We ran DD-r2SCANH with spin-orbit coupling on FrHBr2 (C2/m) and found that its calculated band gap is 6.69 eV.